Q: What does LDA give for Pt3Pd4NiSi8 [Pm]?
A: The shortest Pt–X distance (X in the first shell) is 2.360 Å and the maximum distance from Pt to its first-shell neighbors is 2.885 Å.

Task: estimate the r2SCAN result for CoPt2NiGe4 [Pm].
Answer: shortest Pt–X distance (X in the first shell) 2.482 Å and maximum distance from Pt to its first-shell neighbors 3.014 Å

Task: estimate the PBE result for PtPdF8 [C2].
Answer: shortest Pt–X distance (X in the first shell) 1.891 Å and maximum distance from Pt to its first-shell neighbors 2.041 Å

Task: estimate the PBE result for TiPt2NiSi4 [Pm].
Answer: shortest Pt–X distance (X in the first shell) 2.426 Å and maximum distance from Pt to its first-shell neighbors 2.970 Å

Q: What does PBE give for Fe2PtPdNi2 [P2/m]?
A: The shortest Pt–X distance (X in the first shell) is 2.665 Å and the maximum distance from Pt to its first-shell neighbors is 2.673 Å.

Q: What does r2SCAN give for Pt5Se4 [P2_1/c]?
A: The shortest Pt–X distance (X in the first shell) is 2.447 Å and the maximum distance from Pt to its first-shell neighbors is 2.733 Å.

Q: What does PBEsol give for ordered PtGe0.125Si0.875 [Pm]?
A: The shortest Pt–X distance (X in the first shell) is 2.406 Å and the maximum distance from Pt to its first-shell neighbors is 2.967 Å.

Task: estimate the PBEsol result for Fe4PtNi3 [C2/m].
Answer: shortest Pt–X distance (X in the first shell) 2.526 Å and maximum distance from Pt to its first-shell neighbors 2.556 Å